Simulation summary

According to vdW-DF, HfWMo2Te8 (C2) (remark: doubtful: the cell and its end members may not have kept one structure) has a mixing energy relative to WMoTe4 and HfMoTe4 in the Cmm2 structure of 23.72 meV per atom.